Simulation summary

HSE06 run on Hf3BSe3 (P21/m) (remark: doubtful: it includes the strain energy of another functional's geometry) finished: formation energy = -1.33 eV atom⁻¹